First-principles data

When the reaction Si₃H₈* → SiH₃SiHSiH₃* + H* on Si-terminated IrSi(011) (axes b < a < c) precovered with 5.1 F per nm² (1.57 nm² cell) is calculated with harmonic transition-state theory on r²SCAN+rVV10//rev-vdW-DF2 (remark: the same calculation in rev-vdW-DF2 missed its lab check on clean surfaces' barriers; a bond is so stretched that an adsorbate may be little more than its pieces; an adsorbed state may be short-lived; the saddle is mainly another motion than the bond's breaking), the log10 of the backward rate constant in s⁻¹ (300 °C, per site at unit coverages) is -8.1. When F migration toward the surface in the Ni-terminated δ-Ni₂Si(100) slab (axes b < a < c, 1.9 F atoms/nm², from its most stable site up to 2.15 Å deep to that on the surface) is calculated with BEEF-vdW on rescaled rev-vdW-DF2 geometries (remark: not checked against measurements; the saddle leads to a state with a displaced host atom), the overall barrier (without zero-point energy) is 0.33 eV. When an O atom (neighbours Ga at 1.87 Å (which has 4 O), In at 2.11 Å (5 O), In at 2.19 Å (6 O); 2.53 Å from the defect) at an O vacancy (charge +2; the missing O was bonded to 3 Ga; nearest metals Ga at 1.9 Å, Ga at 2.2 Å, Ga at 2.6 Å, In at 2.8 Å and Ga at 3.1 Å) in amorphous In-Ga mixed oxide with a molar In-to-Ga ratio of 1:2 is calculated with LAK ΔSCF on r²SCAN geometries (remark: not checked against measurements; a learned potential made the glass; includes a lasting rearrangement of the glass; without the cell's charged background, about 0.2 eV higher per unit of positive charge), the core-level O 1s binding-energy shift (relative to its element's mean in the defect-free film) is 0.30 eV. We ran r²SCAN + one-dimensional multiphonon theory with HSE06 coupling on a pair made of a native Si interstitial and an As substitutional (Siᵢ–As_{Si}) in Si (silicon) (net spin 1 μB at charge +2 and 0 μB at charge +1, in a metastable form at charge +1) (remark: one charge is never the lowest (negative U); it has rearranged away from the named sites; the pair isn't bound at some charges; such values missed their lab check badly, and real capture can be far faster) and found that its direct multiphonon capture cross-section at 300 K (hole capture at charge +1) is 2.1e-17 cm². We ran PBEsol on the band of the Hf-O stretch of OH bonded to Hf (the lower in wavenumber of 2 such; one mode per cell) at the reacting site before the step O-H* + O-Hf(OH)3* → (O)2Hf(OH)2* + H2O (earlier: HfCl4 binds at O-H and loses Cl as HCl, then H2O replaces the grafted group's Cl with OH, releasing HCl (three times)) on amorphous SiO₂ with 4.1 OH/nm² (1.5 nm² cell) (remark: such values missed their lab check in r2SCAN+rVV10; one small patch, and a learned potential made the glass) and found that its harmonic wavenumber is 567 cm-1. When the first-order saddle point on the gas-phase ligand-exchange pathway from RuH₂Cl₂ + SiH₄ to RuH₃Cl + SiH₃Cl (singlet path, step 2 of 2) is calculated with ωB97X-D3(BJ), the Ru-Cl distance (bond that the reaction breaks) is 2.41 Å, the Ru-Cl Mayer bond order (bond that the reaction breaks) is 0.74, the Si-H distance (bond that the reaction breaks) is 2.04 Å, the Si-H Mayer bond order (bond that the reaction breaks) is 0.13, the Ru-H distance (bond that the reaction forms) is 1.56 Å and the Ru-H Mayer bond order (bond that the reaction forms) is 0.81. We ran r2SCAN on an O atom (neighbours Zn at 1.89 Å (which has 4 O), Zn at 1.98 Å (4 O), Zn at 2.04 Å (3 O), Zn at 2.14 Å (4 O); 2.98 Å from the defect) at interstitial H (charge -1; as H on metal; nearest metals Zn at 1.6 Å, Zn at 1.8 Å, Ga at 3.2 Å, Ga at 3.4 Å and Zn at 3.5 Å) in amorphous Ga-Zn oxide (Ga:Zn = 1:2) (remark: such values missed their lab check; a learned potential made the glass; usually not the lowest form at this charge; includes a lasting rearrangement of the glass; the sign means little, as η is near 1) and found that its quadrupole coupling C_Q of ¹⁷O is -1.87 MHz and its field-gradient asymmetry η is 0.97. When the band of the symmetric C-H stretch of CH3 bonded to Si (3 modes per cell) at the reacting site before the step O-SiMe3* + TiCl4 → O-TiCl3* + SiMe3Cl (earlier: SiMe3(NMe2) binds at O-H and loses NMe2 as HNMe2) on hydroxyl-terminated α-Al₂O₃(0001) (15.3 μ-OH/nm²) (1.4 nm² cell) is calculated with PBEsol (remark: not checked against measurements), the infrared intensity (per cell, field normal to the surface) is 1.7 km/mol. We ran HSE06 on r²SCAN geometries on an O atom (neighbours Ga at 1.93 Å (which has 4 O), Ga at 1.94 Å (4 O), Zn at 2.03 Å (4 O), Ga at 2.09 Å (5 O); 3.52 Å from the defect) at an O vacancy holding one H (charge +1; as H on metal; the missing O was bonded to 3 Ga; nearest metals Ga at 1.6 Å, Ga at 2.7 Å, Ga at 3.2 Å, Ga at 3.4 Å and Zn at 3.4 Å) in amorphous Ga-Zn mixed oxide with a molar Ga-to-Zn ratio of 2:1 (remark: such values missed their lab check; a learned potential made the glass; the sign means little, as η is near 1) and found that its quadrupole coupling C_Q of ¹⁷O is -4.57 MHz and its field-gradient asymmetry η is 0.97. When Si_C at the C core of the basal-plane 90° Shockley partial dislocation in SiC (silicon carbide) [P6₃mc, No. 186] (4H polytype, Burgers vector 1/3⟨1-100⟩, line along ⟨11-20⟩, glide plane (0001), core structure: glide set, with the double-period reconstruction, one defect per 12.3 Å of line) is calculated with r2SCAN, the distance from Si to its nearest atom (in the bulk, charge 0) is 2.15 Å, the Löwdin charge of Si (in the bulk, charge 0) is -0.21 e and the relaxation volume (in the bulk, charge 0) is 15.7 Å³. When CCCHCCF* → CCCHCC* + F* on θ-CuAl₂(101) (Al/Cu-terminated) is calculated with harmonic transition-state theory on r²SCAN+rVV10//rev-vdW-DF2 (remark: the same calculation in rev-vdW-DF2 missed its lab check on barriers), the log10 of the forward rate constant in s⁻¹ (200 °C) is 7.6, the log10 of the forward rate constant in s⁻¹ (300 °C) is 8.5, the log10 of the forward rate constant in s⁻¹ (400 °C) is 9.1 and the log10 of the backward rate constant in s⁻¹ (300 °C, per site at unit coverages) is -8.8. We ran PBEsol on rescaled r²SCAN geometries on nitrogen trapped by the carbon vacancy in V₂AlC (vanadium aluminum carbide) [P6₃/mmc, No. 194] (remark: not checked against measurements) and found that its log10 of the vacancies per host atom needed to trap half of the N (100 °C) is -44.9, its log10 of the vacancies per host atom needed to trap half of the N (400 °C) is -25.2 and its log10 of the vacancies per host atom needed to trap half of the N (800 °C) is -16.0. We ran RPBE on r²SCAN geometries on Rh migration by the vacancy mechanism in ZrN [Fm-3m] (on N's site, paired with a vacancy of N, rich limits set by the pure elements or spontaneous vacancies, ignoring other compounds) (remark: the same calculation in r2SCAN missed its lab check; diffusion in real samples may be far faster) and found that its activation energy of diffusion with equilibrium vacancies (Zr-rich) is 3.02 eV and its activation energy of diffusion with equilibrium vacancies (N-rich) is 4.99 eV. We ran LC-ωPBE-D3(BJ)/SMD//B3LYP-D4 on F⁻-induced Si–O bond scission in the SiO₂ model cluster SiF₃-OSi(OH)₃ in water (2 further explicit waters, etchant at 1 mol/L, associative path) (remark: this method missed its lab check) and found that its Gibbs energy barrier at 25 °C (largest rise from the reactants or any minimum reached first) is 43.1 kJ/mol and its log10 of the Eyring rate per bond in s⁻¹ (25 °C, 1 mol/L of etchant) is 5.2. We ran RPBE ΔSCF on r²SCAN+rVV10 geometries on a surface Ru atom (bonded to 4 H and 9 Ru, and to Si of the adsorbate; 0.3 Å above the adsorbate-free surface's top heavy atom; one of 2 alike) beside intact adsorbed SiH2(NHtBu)2 on H/Ru(0001) (1 ML, fcc hollow) (coverage 0.63 per nm²) (remark: its lab check passed, but had no case like this; at best metastable, as a reacted form is lower) and found that its core-level Ru 3d5/2 binding energy (from the Fermi level, calibrated to one measured line) is 279.95 eV and its core-level Ru 3d5/2 binding-energy shift (relative to the substrate's own line) is -0.05 eV. When Br trapped at a vacancy of Al in PtAl2 [Fm-3m] (Br next to 4 Pt and 6 Al) is calculated with RPBE on rescaled r²SCAN geometries (remark: not checked against measurements; the lowest interstitial has a host atom off its site, which may take a high barrier to reach; in the undisturbed crystal it would dissolve less, bind to vacancies much more strongly and perhaps move faster), the binding energy of interstitial Br to the vacancy (positive if they attract, without zero-point energy) is 0.94 eV and the binding energy of interstitial Br to the vacancy (positive if they attract, with zero-point energy from r2SCAN) is 0.93 eV.